We ran transition-state theory on optB88-vdW//r2SCAN+rVV10 (no better than guessing on published processes) on the initial uptake of tricarbonyl(trimethylenemethane)ruthenium after the inhibitor (dimethylamino)trimethylsilane (100 Pa; a layer with a one-molecule gap in each cell wherever it stays) on Si0.5Ge0.5(100)-(2×1), with one H on each dimer atom versus amorphous SiO2 with 4.1 OH per nm² (at 10 Pa precursor) (remark: r2SCAN+rVV10 missed its lab check on sticking probabilities; first steps on ideal surfaces, not a film's selectivity; one patch of a glass that a learned potential made; the reference surface relaxed to a lower form; the slab has a lower form; this approach missed its lab check on selectivity; uptake on H-terminated SiGe is rough; uptake on SiO2 is rough) and found that its log10 of the uptake rate on H-terminated SiGe over that on SiO2 (150 °C) is -0.2.